DFT results

orthorhombic HfRhAl (space group Pnma), Sn_Al, on 1 of 8 sublattice sites; r²SCAN; electronic density of states near the Fermi level (within about 0.4 eV) 0.479 states/eV per atom